Calculated properties

| crystal | symmetry | system | method | remark | result |
|---|---|---|---|---|---|
| gaseous B(OiPr)2⁺ | - | singlet, cation of: diisopropoxoboron | ωB97X-D3(BJ) | - | ZPE correction 5.510 eV |
| bare WC(0001), ending in W | - | reaction SiMe3(NMe2) → SiMe3* + NMe2* (SiMe3(NMe2) = (dimethylamino)trimethylsilane), 0.88 nm² cell, gas at 10 Pa | transition-state theory on optB88-vdW//r²SCAN+rVV10 | r2SCAN+rVV10 missed its lab check on sticking probabilities; a higher saddle may lie on the way; a lower, reacted state exists; an unconfirmed saddle; crowded by its periodic images; with estimated vibrations | log10 of the net rate per site in s⁻¹ at 150 °C, ignoring competing reactions 1.3; log10 of the net rate per site in s⁻¹ at 250 °C, ignoring competing reactions 0.2; log10 of the net rate per site in s⁻¹ at 350 °C, ignoring competing reactions -0.8; log10 of the net rate per site in s⁻¹ at 450 °C, ignoring competing reactions -2.7 |
| aqueous C7H7N2⁺ | - | singlet, protonated at ring N ×2; ligand, in any protonation state: benzimidazole | B3LYP-D4/C-PCM with 12 explicit outer waters | - | average number of HBs donated to the outer solvating waters 2; avg. no. of H-bonds accepted from outer H₂O 0.0 |
| gas-phase reaction Ag(Me-amd) + H2O → Ag(OH) + HMe-amd | - | Me-amd: N,N'-dimethylacetamidinato | transition-state theory on CCSD(T)//PBE0-D3(BJ) | not checked against measurements; the saddle lies below the separated products; the reactants first form a complex; the barrier from the reactants' complex may be much higher | log10(k<sub>obs</sub>/s⁻¹) under pseudo-first-order conditions, 100 Pa co-reactant, 200 °C 1.3; log10(k<sub>obs</sub>/s⁻¹) under pseudo-first-order conditions, 100 Pa co-reactant, 300 °C 2.4; log10(k<sub>obs</sub>/s⁻¹) under pseudo-first-order conditions, 100 Pa co-reactant, 400 °C 3.2 |
| TiAlN<sub>2</sub> | #141 | diffusion of N-site Ag via N vacancies, an ordered alloy | RPBE on r²SCAN geometries | the same calculation in r2SCAN missed its lab check | diffusion activation energy at constant vacancy concentration 2.20 eV |
| aqueous [NiCl(H2O)5]⁺ | - | octahedral, triplet | B3LYP-D4/C-PCM with no outer waters | - | r(O–H) for the most positive H 0.971 Å; vibrational zero-point energy 326.0 kJ mol⁻¹; number of atoms directly bonded to the nickel atom 6 |
| H<sub>3</sub>PO<sub>4</sub>-assisted hydrolysis of the Si–N bond in the silicon nitride cluster model Si(NHSiH<sub>3</sub>)<sub>2</sub>(NH<sub>2</sub>)-NHSiH<sub>3</sub> in aqueous solution | - | 3 further explicit waters, etchant at 1 mol/L, associative path | ωB97M-V/SMD//B3LYP-D4 | this method missed its lab check | ΔG of the product complex vs. separated reactants (25 °C) -32.9 kJ mol⁻¹ |
| the gas-phase dissociative electron attachment e⁻ + HMe-amd → CH3NCCH3⁻ + NHMe | - | parent molecule: N,N'-dimethylacetamidine | r²SCAN-D4//ωB97X-D3(BJ) | not checked against measurements | 0 K thermochemical limit for the reaction 3.21 eV |
| interstitial H near the interface of GeO2 on Ge(001) | - | 1.7 Å into the amorphous GeO2 from interface 1, bonded to 1 O at charge +1, bonded to 1 H at charge -1 | HSE06 hybrid DFT | one site in one model; one charge is only metastable; the H stays a proton, with its electrons on the stack's own atoms; this method missed its lab check | vertical trap level E<sub>T</sub> − E<sub>V</sub>(Ge) for charge 0 → +1 0.23 eV; lattice relaxation energy following the vertical 0 → +1 transition 0.50 eV; 1D configuration coordinate offset ΔQ, charge states +1/0 6.5 amu^½ Å |
| the gas-phase dissociation SiEt2Cl → SiEtCl + C2H5 | - | - | r²SCAN-D4//ωB97X-D3(BJ) | not checked against measurements | bond dissociation energy (BDE) at 0 K 2.31 eV |
| V_O + 2 H near the a-Al<sub>2</sub>O<sub>3</sub>/a-InGaZnO<sub>4</sub> interface | - | 2.0 Å into the amorphous Al2O3 from interface 2 | TASK | one site in one model; shallow levels aren't counted; the passivant doesn't stay bonded at the defect; includes a wider rearrangement of the stack; its depth differs with its charge | stable charge state q at E<sub>F</sub> = E<sub>V</sub> (amorphous InGaZnO<sub>4</sub>) 4 e; q(E<sub>F</sub> = E<sub>CBM</sub>), a-InGaZnO<sub>4</sub> 2 e |
| Cl⁺ fragment ion production via e⁻ + GeH<sub>2</sub>Cl → GeH<sub>2</sub> + Cl⁺ + 2e⁻ in the gas phase | - | - | B2GP-PLYP-D3(BJ)//ωB97X-D3(BJ) | not checked against measurements | 0 K thermochemical limit for the reaction 15.92 eV |
| ligand exchange between [WO(O<sub>2</sub>)<sub>2</sub>(OH)(H<sub>2</sub>O)]⁻ and H<sub>2</sub>O<sub>2</sub> yielding [WO(HO<sub>2</sub>)(O<sub>2</sub>)<sub>2</sub>(H<sub>2</sub>O)]⁻ and H<sub>2</sub>O in aqueous solution | - | ligand, in any protonation state: peroxide | PBE0-D3(BJ)/SMD//B3LYP-D4 with 12 explicit outer waters | not checked against measurements, and ωB97M-V/SMD's mean absolute error on binding constants is 1.8 log units | log_10 K (25 °C) -0.8 |
| Hf_Pd in the outermost atomic layer of Pd(111) | - | - | r²SCAN+rVV10 on rescaled rev-vdW-DF2 geometries | the same calculation in rev-vdW-DF2 missed its lab check on pure metals | Hf_Pd defect formation energy with chemical potentials from solid Hf and solid Pd -3.72 eV; energy of the impurity at this site relative to the same kind of site 4.5 Å deep (negative means more stable here) 0.64 eV |
| HCO* → CH* + O* on the Mo/N-terminated β-Mo<sub>2</sub>N(001) surface | - | - | r²SCAN+rVV10//rev-vdW-DF2 | the same calculation in rev-vdW-DF2 missed its lab check | activation barrier relative to the adsorbed reactant 1.25 eV |
| the reaction Al(CH3)* + H* → Al* + CH4* on Mo(110) | - | - | harmonic transition-state theory on optB88-vdW//rev-vdW-DF2 | the same calculation in rev-vdW-DF2 missed its lab check on barriers; only an estimate, as no saddle converged | lg(k<sub>f</sub>/s⁻¹) at 200 °C, site-normalised, unit coverages -3.7; lg(k<sub>f</sub>/s⁻¹) at 300 °C, site-normalised, unit coverages -1.2; lg(k<sub>f</sub>/s⁻¹) at 400 °C, site-normalised, unit coverages 0.6; log10 k<sub>b</sub> (s⁻¹ per site, unit coverages) at 300 °C 3.6 |
| bare, unpassivated (100) TiN | - | C atom (bonded to H, O and C, and to Ti of the surface) of intact adsorbed butanal, coverage 0.86 per nm² | r²SCAN on r²SCAN+rVV10 geometries | - | C Bader charge (ground state) 0.20 e; Q<sub>Bader</sub> of C (final state, incl. core-hole charge) -0.57 e; gain in QTAIM electron population of the adsorbate due to the core hole (exaggerates the charge transfer) 0.60 |
| the reaction CH3NH2* → CH3NH* + H* on Al/Ni-terminated NiAl(110) | - | - | harmonic transition-state theory on r²SCAN+rVV10//rev-vdW-DF2 | the same calculation in rev-vdW-DF2 missed its lab check on barriers | 200 °C forward rate constant, log10(k/s⁻¹) 2.8; 300 °C forward rate constant, log10(k/s⁻¹) 4.6; 400 °C forward rate constant, log10(k/s⁻¹) 5.9; log10 k<sub>b</sub> (s⁻¹ per site, unit coverages) at 300 °C 4.9; log10 of the reactive sticking coefficient at 300 °C -2.1 |
| cleavage of Al(CH<sub>3</sub>)BrCl* into AlBrCl* and CH<sub>3</sub>* on γ-TiAl(110) terminated by Al | - | - | RPBE//rev-vdW-DF2 | - | activation barrier relative to the adsorbed reactant 0.38 eV; transition-state energy relative to the gas-phase reactant -0.59 eV |
| bare W(110) | - | reaction [C2H5O]* + MoOCl4 → Cl* + [C2H5O]MoOCl3 at a full inhibitor layer of ethanol (bound by EtOH → C2H5O* + ½ H2; 6.7 per nm²), 1.48 nm² cell, gas at 10 Pa | transition-state theory on rev-vdW-DF2//r²SCAN+rVV10 | not checked against measurements; each molecule is taken to wait as the bound ion; other bonds change too; with estimated vibrations | −k<sub>B</sub> d ln k<sub>des</sub>/d(1/T) of the gaseous product at 400 °C 1.12 eV; log10 k<sub>des</sub> (k<sub>des</sub> in s⁻¹) for the gaseous product at 400 °C 10.9 |
| sinoite (disilicon dinitride oxide) | - | V<sub>N</sub>, charge 0, spin 1/2, about C1 symmetry, nucleus: N with 3 Si at 1.71 to 1.73 Å, 1.72 Å from the atom with the most spin | HSE06 hybrid DFT | a lower, rearranged state exists; the state is in doubt | a<sub>iso</sub>(¹⁴N) 18.2 MHz; axial part b of the ¹⁴N hyperfine interaction (A∥ = a<sub>iso</sub> + 2b) 1.85 MHz; ¹⁴N NQCC -2.05 MHz; EFG asymmetry parameter η 0.19; net unpaired spin inside the atomic Voronoi polyhedron 0.037 electrons; s-projected spin magnetization within the atom's PAW sphere 0.006 electrons |
| adsorbate-free Ru (0001) facet | - | Cl atom (bonded to Zr, and to 2 Ru of the surface; one of 2 alike) of intact adsorbed ZrCl4, coverage 0.99 per nm² | r²SCAN ΔSCF on r²SCAN+rVV10 geometries | not checked against measurements | Cl 2p3/2 CLS vs. Zr-bonded Cl in gas-phase ZrCl<sub>4</sub> (WF of the adsorbate-free surface added) -1.92 eV; initial-state Cl 2p3/2 chemical shift referenced to Zr-bonded Cl in the free ZrCl<sub>4</sub> molecule, after adding the surface's pre-adsorption work function 0.82 eV; screening term in ΔE<sub>B</sub>(Cl 2p3/2) relative to Zr-bound Cl in ZrCl<sub>4</sub>(g), with the adsorbate-free work function φ added to the Fermi-referenced E<sub>B</sub> -2.74 eV |
| S-doped GaAs (F-43m, 8.1×10²⁰ cm⁻³, 3.7% of As sites substituted) | - | periodic array of neutral dopants, at the undoped r2SCAN lattice, no spin-orbit coupling | LAK on r²SCAN geometries | not checked against measurements | free-electron count per dopant 1 |
| calcium-doped tetragonal Hf<sub>0.5</sub>Zr<sub>0.5</sub>O<sub>2</sub> (space group P42/nmc) with Ca on 3.12% of its cation sites and compensating vacancies on 1.56% of its O sites | - | clamped to the polar phase's (111) plane at 0% biaxial strain, in its own lowest orientation, one quasi-random Zr16Hf15CaO63 cell | DFT-LDA | the same calculation in r2SCAN+rVV10 missed its lab check | energy relative to the polar orthorhombic Pca2_1 film 22.1 meV per formula unit |